DFT results

* V2ThSrO8 in I-4m2: DFT-r2SCAN cell volume per atom 14.8 Å^3/atom